Computed values

reaction Ta(HN(CH3)2)(N(CH3)2)3N* → Ta(N(CH3)2)3N* + HN(CH3)2* on N-terminated ε-TaN(10-11)
functional: harmonic transition-state theory on RPBE//rev-vdW-DF2
log10(k$_f$/s⁻¹) at 200 °C: 13.0
log10(k$_f$/s⁻¹) at 300 °C: 13.1
log10(k$_f$/s⁻¹) at 400 °C: 13.1
log10 of the reverse rate constant in s⁻¹ at 300 °C, per site at unit coverages: -10.3

the reaction AlH3(N(CH3)3)* → AlH3* + N(CH3)3* on Pt(111)
functional: harmonic transition-state theory on optB88-vdW//rev-vdW-DF2
remark: the same calculation in rev-vdW-DF2 missed its lab check on barriers; the path may rise further; it probably has a faster way to split; only an estimate, as no saddle converged; further bonds break past the saddle
log10(k$_f$/s⁻¹) at 200 °C: 8.7
log10(k$_f$/s⁻¹) at 300 °C: 9.3
log10(k$_f$/s⁻¹) at 400 °C: 9.8
log10 of the reverse rate constant in s⁻¹ at 300 °C, per site at unit coverages: -12.7
base-10 logarithm of the reactive sticking coefficient at 300 °C: -1.1

reaction Ni(tmeda)* → Ni* + tmeda* on Ni/Si-terminated NiSi(010) (axes b < a < c), tmeda: tetramethylethylenediamine
functional: harmonic transition-state theory on rev-vdW-DF2
remark: this method missed its lab check on barriers
log10(k$_f$/s⁻¹) at 200 °C: 6.4
log10(k$_f$/s⁻¹) at 300 °C: 7.7
log10(k$_f$/s⁻¹) at 400 °C: 8.5
log10 of the reverse rate constant in s⁻¹ at 300 °C, per site at unit coverages: 10.5

reaction Mo((CH3)3CN)2(HN(CH3)2)(NH)* → Mo((CH3)3CN)2(NH)* + HN(CH3)2* on Mo/N-terminated β-Mo2N(001)
functional: harmonic transition-state theory on r2SCAN+rVV10//rev-vdW-DF2
remark: the same calculation in rev-vdW-DF2 missed its lab check on barriers
log10(k$_f$/s⁻¹) at 200 °C: 9.3
log10(k$_f$/s⁻¹) at 300 °C: 10.0
log10(k$_f$/s⁻¹) at 400 °C: 10.4

surface reaction CH$_3$CH$_2$OH_ads → CH$_3$CHOH_ads + H_ads on Ru(0001) with 2.0 × 10¹⁴ cm⁻² of preadsorbed CH$_2$CHCHCH$_2$, 1.02 nm² cell
functional: harmonic transition-state theory on optB88-vdW//rev-vdW-DF2
remark: the same calculation in rev-vdW-DF2 missed its lab check on clean surfaces' barriers
log10(k$_f$/s⁻¹) at 200 °C: 4.7
log10(k$_f$/s⁻¹) at 300 °C: 6.0
log10(k$_f$/s⁻¹) at 400 °C: 7.0
log10 of the reverse rate constant in s⁻¹ at 300 °C, per site at unit coverages: 5.3

reaction MoCp2Cl2* → MoCpCl2* + (Cp)* on Mo(110) precovered with 6.8 Cl per nm², 1.75 nm² cell
functional: harmonic transition-state theory on rev-vdW-DF2
remark: this method missed its lab check on clean surfaces' barriers; an adsorbed state may be short-lived; the path may rise further; only an estimate, as no saddle converged; may be too fast, as any rise to the separated fragments isn't counted
log10(k$_f$/s⁻¹) at 200 °C: -1.2
log10(k$_f$/s⁻¹) at 300 °C: 1.2
log10(k$_f$/s⁻¹) at 400 °C: 2.8

the reaction SiBrI3* → SiI3* + Br* on Mo/Si-terminated tetragonal MoSi2(110)
functional: harmonic transition-state theory on r2SCAN+rVV10//rev-vdW-DF2
remark: the same calculation in rev-vdW-DF2 missed its lab check on barriers; the barrier may be too low, as DFT didn't follow the whole path
log10(k$_f$/s⁻¹) at 200 °C: 8.3
log10(k$_f$/s⁻¹) at 300 °C: 9.0
log10(k$_f$/s⁻¹) at 400 °C: 9.5
log10 of the reverse rate constant in s⁻¹ at 300 °C, per site at unit coverages: 2.5
base-10 logarithm of the reactive sticking coefficient at 300 °C: 0.0

reaction ScCp3* → ScCp2* + (Cp)* on Al/Sc-terminated Al3Sc(111) precovered with 2.5 CH3CH(CH2)CH3 per nm², 2.03 nm² cell
functional: harmonic transition-state theory on RPBE//rev-vdW-DF2
remark: the barrier may be too high, as the path starts above the reactants' lowest state; only an estimate, as no saddle converged; may be too fast, as any rise to the separated fragments isn't counted; the reactant is unbound in this method, so this means little
log10(k$_f$/s⁻¹) at 200 °C: -1.4
log10(k$_f$/s⁻¹) at 300 °C: 1.0
log10(k$_f$/s⁻¹) at 400 °C: 2.7

bond-breaking step that turns adsorbed CH$_3$CHNHCH$_3$ into adsorbed CH$_3$CNHCH$_3$ plus hydrogen adatom on Co/Si-terminated CoSi$_2$(110)
functional: harmonic transition-state theory on rev-vdW-DF2
remark: this method missed its lab check on barriers
log10(k$_f$/s⁻¹) at 200 °C: 2.3
log10(k$_f$/s⁻¹) at 300 °C: 4.1
log10(k$_f$/s⁻¹) at 400 °C: 5.4
log10 of the reverse rate constant in s⁻¹ at 300 °C, per site at unit coverages: 8.2

reaction CO2* → CO* + O* on Ru/Si-terminated CsCl-type RuSi(110) precovered with 6.2 CO per nm², 0.97 nm² cell
functional: harmonic transition-state theory on RPBE//rev-vdW-DF2
remark: the reactant is unbound in this method, so this means little
log10(k$_f$/s⁻¹) at 200 °C: 1.1
log10(k$_f$/s⁻¹) at 300 °C: 2.8
log10(k$_f$/s⁻¹) at 400 °C: 4.0

Al(CH$_3$)$_2$Cl* dissociation to Al(CH$_3$)Cl* and CH$_3$* on Al–Co-terminated CoAl(110) with an adlayer of 14.3 Al atoms nm⁻², 0.91 nm² cell
functional: harmonic transition-state theory on RPBE//rev-vdW-DF2
remark: it may split as it lands; may be too fast, as any rise to the separated fragments isn't counted
log10(k$_f$/s⁻¹) at 200 °C: 13.0
log10(k$_f$/s⁻¹) at 300 °C: 13.1
log10(k$_f$/s⁻¹) at 400 °C: 13.1

bond-breaking step that turns adsorbed CH$_3$O into adsorbed HCHO plus hydrogen adatom on Si/Ti-terminated Ti$_5$Si$_3$(0001)
functional: harmonic transition-state theory on RPBE//rev-vdW-DF2
remark: the program warned about an electronic state
log10(k$_f$/s⁻¹) at 200 °C: 2.6
log10(k$_f$/s⁻¹) at 300 °C: 4.2
log10(k$_f$/s⁻¹) at 400 °C: 5.4
log10 of the reverse rate constant in s⁻¹ at 300 °C, per site at unit coverages: -0.6

reaction TiCpCl3* → Ti(cyclo[CCHCHCHCH])Cl3* + H* on Si-terminated C54-TiSi2(111) precovered with 8.8 Si per nm², 1.36 nm² cell
functional: harmonic transition-state theory on RPBE//rev-vdW-DF2
remark: the barrier may be far too high, as the top wasn't joined to the reactant; no saddle, as the path falls straight to the products; may be too fast, as any rise to the separated fragments isn't counted; the reactant is unbound in this method, so this means little
log10(k$_f$/s⁻¹) at 200 °C: -1.2
log10(k$_f$/s⁻¹) at 300 °C: 1.1
log10(k$_f$/s⁻¹) at 400 °C: 2.8

the reaction WO2Cl2* → WOCl2* + O* on Si-terminated tetragonal WSi2(112) precovered with 18.5 W per nm², 1.24 nm² cell
functional: harmonic transition-state theory on r2SCAN+rVV10//rev-vdW-DF2
remark: the same calculation in rev-vdW-DF2 missed its lab check on clean surfaces' barriers; the surface itself rearranges; an adsorbed state may be short-lived; it may split as it lands; the barrier may be too high, as the path starts above the reactants' lowest state; the layer is metastable; only an estimate, as no saddle converged; may be too fast, as any rise to the separated fragments isn't counted; further bonds break past the saddle
log10(k$_f$/s⁻¹) at 200 °C: 0.8
log10(k$_f$/s⁻¹) at 300 °C: 3.0
log10(k$_f$/s⁻¹) at 400 °C: 4.5

adsorbed CH$_3$OH splitting into adsorbed CH$_3$ and OH on Ir(211) predosed with 1.6 (Cp) per nm², 1.82 nm² cell
functional: harmonic transition-state theory on rev-vdW-DF2
remark: this method missed its lab check on clean surfaces' barriers
log10(k$_f$/s⁻¹) at 200 °C: -2.0
log10(k$_f$/s⁻¹) at 300 °C: 0.6
log10(k$_f$/s⁻¹) at 400 °C: 2.4
log10 of the reverse rate constant in s⁻¹ at 300 °C, per site at unit coverages: -9.7
common logarithm of the reaction probability per surface collision from the gas phase at 300 °C, layer blocking not included: -9.4

reaction cyclo[C(CH$_3$)(SiI$_3$)CHCHCHCH]* → cyclo[C(CH$_3$)(SiI$_2$)CHCHCHCH]* + I* on Si-terminated HfSi(210) (axes b < c < a)
functional: harmonic transition-state theory on RPBE//rev-vdW-DF2
remark: an adsorbate has partly split; the barrier may be too low, as DFT didn't follow the whole path; it probably has a faster way to split
log10(k$_f$/s⁻¹) at 200 °C: 12.6
log10(k$_f$/s⁻¹) at 300 °C: 12.6
log10(k$_f$/s⁻¹) at 400 °C: 12.5